Calculated properties

With r2SCAN+rVV10 with HSE06 band edges, we obtain for an oxygen-for-sulfur substitution in NaCl-type barium sulfide (in the growth limit that most favours this defect) a ΔH_f (E_F = E_VBM + E_g/2) of 0.89 eV.
With r2SCAN with HSE06 band edges, we obtain for an antimony interstitial in schafarzikite-type MgSb2O4 (remark: further charges may be stable) a zero-phonon line (ZPL) for hole capture at q = +2 of 1.73 eV, a Franck-Condon shift d_FC for capture of a hole by a center of charge +2 of 0.88 eV, an average vibrational quantum for hole capture by a center of charge +2 of 59 meV, a classical hole capture barrier (q = +2) of 0.20 eV, a PL peak position for radiative hole capture by the +2 charge state of 0.85 eV and a FWHM at room temperature of the luminescence from hole capture by a centre of charge +2 of 0.60 eV.
With DFT-r2SCAN, we obtain for the (101) surface plane of tetragonal SCBO in I-42m, No. 121 (top layer CuO2, then O, from the bulk band edges) an EA of 3.70 eV.
With DFT-HSE06, we obtain for the scandium vacancy in orthorhombic BaSc2Te4 in Pnma, No. 62 (crystallographic site 4c, frac. coords. [0.06, 0.25, 0.39]) a (-/3-) level relative to the valence band maximum of 0.42 eV and a (-/3-) level's depth below the conduction band minimum of 0.62 eV.
With r2SCAN with HSE06 band edges, we obtain for a fluorine-for-sulfur substitution in tetragonal strontium trisulfide in P-421m, No. 113 (lattice site 4e (0.18, 0.68, 0.47), growth environment where the defect forms most readily) an energy of formation for net charge +1 with the electron chemical potential at the VBM of 1.14 eV, an energy of formation for net charge 0 with the electron chemical potential at the VBM of 1.59 eV and an energy of formation for net charge -1 with the electron chemical potential at the VBM of 2.51 eV.
Calculations on the (102) surface plane of orthorhombic lithium hydrogen selenite in P212121, No. 19 (top layer LiHO2, then O) with DFT-r2SCAN yield an E_surf of 0.28 J m⁻².
With DFT-HSE06, we obtain for a sulfur-for-fluorine substitution in trigonal cesium hexafluorohafnate in P-3m1, No. 164 (remark: further charges may be stable) a (3+/+) level relative to the valence band maximum of 2.70 eV, a (3+/+) level's depth below the conduction band minimum of 6.88 eV, a (+/0) level relative to the valence band maximum of 3.96 eV, a (+/0) level's depth below the conduction band minimum of 5.61 eV, a (0/-) level relative to the valence band maximum of 5.35 eV and a (0/-) level's depth below the conduction band minimum of 4.23 eV.
With r2SCAN with HSE06 band edges, we obtain for Nb on Ag's site in AgNb3O8 in Ibam (remark: further charges may be stable) a zero-phonon line (ZPL) for hole capture at q = +3 of 2.36 eV, a Franck-Condon shift d_FC for capture of a hole by a center of charge +3 of 0.81 eV, an average vibrational quantum for hole capture by a center of charge +3 of 67 meV, a S (Huang–Rhys, lower bound) for h⁺ capture at q = +3 of 12.0, a classical hole capture barrier (q = +3) of 0.74 eV and a PL peak position for radiative hole capture by the +3 charge state of 1.55 eV.